First-principles data

Compound & Space group & Functional & Result \\
\hline
rubidium tin fluoride RbSnF₃ & Pmmn & r2SCAN+rVV10 & average QTAIM charge of Rb 0.91 e; average QTAIM charge of Sn 1.52 e; average QTAIM charge of F -0.81 e \\
lithium oxide Li₂O₂ & R3m & r²SCAN & average QTAIM charge of Li 0.89 e; average QTAIM charge of O -0.89 e \\